First-principles data

Within PBEsol on HSE06 geometries, an O vacancy with added N (charge +1; 6.7 Å into the amorphous InGa3Zn2O8 from the interface; nearest its centre are N at 0.0 Å, O at 1.5 Å and Ga at 2.0 Å) in a stack of amorphous HfO2 on amorphous InGa3Zn2O8 (remark: atoms' shifts narrowly missed their lab check; one small model of the interface; includes a wider rearrangement of the stack) is found to have a defect-induced Zn 2p BE shift in the initial-state approximation (one atom, 3.0 Å from the defect center) of 0.01 eV, an initial-state O 1s binding-energy shift caused by the defect (mean over 2 atoms 3.1 Å from the defect's centre, the 3rd highest in value of 3 sorts there) of -0.20 eV, a defect-induced initial-state O 1s binding-energy shift for one atom 3.1 Å from the defect center (2nd highest value among 3 site types at that distance) of 0.01 eV, an initial-state ΔBE(O 1s) due to the defect (single atom, highest ΔBE of 3 site types 3.1 Å from defect center) of 0.13 eV, a defect-induced O 1s BE shift in the initial-state approximation (one atom, 3.2 Å from the defect center) of 0.12 eV and a defect-induced O 1s BE shift in the initial-state approximation (one atom, 3.3 Å from the defect center) of 0.06 eV.